{"formula": "Na₂HfGeO₅", "sg": "P2₁2₁2₁, #19", "xc": "r2SCAN+rVV10", "density [g/cm^3]": 5.38, "ΔE vs. competing phases [meV per atom]": 8, "cohesion energy [eV per atom]": 5.63}
{"formula": "RaMnO3", "sg": "P63/mmc", "xc": "r2SCAN+U", "density [g/cm^3]": 7.54, "ΔE vs. competing phases [meV per atom]": -44}
{"formula": "Sn₅TaO₈", "sg": "P4̄b2, #117", "xc": "r²SCAN", "volume [Å³ per atom]": 17.2}
{"formula": "Na5WSbSe8", "sg": "C2", "case": "(10-1) surface", "xc": "r²SCAN", "surface energy γ [J m⁻²]": 0.25}
{"formula": "V₆CN", "sg": "P2₁/c, #14", "xc": "r²SCAN", "magnetic moment [μB/atom]": 0.00}
{"formula": "Y₂₃Fe₈SbO₄₈", "sg": "P1, #1", "xc": "r2SCAN+U", "density [g/cm^3]": 5.25, "ΔE vs. competing phases [meV per atom]": 31}
{"formula": "Mn(SeO3)(SeO4)", "sg": "P-3", "xc": "r2SCAN+U+rVV10", "theoretical band-gap energy [eV]": 1.65}
{"formula": "IrGe4As3", "sg": "P1", "case": "(001) surface", "xc": "r2SCAN+rVV10", "remark": "may be polar", "surface energy γ [J m⁻²]": 1.21}